First-principles data

With DFT-PBEsol, we obtain for Ge₂SiSn [P6₃mc] (remark: doubtful) a D(E) averaged from about 0.2 eV below to about 0.2 eV above E_F of 0.045 states/eV per atom.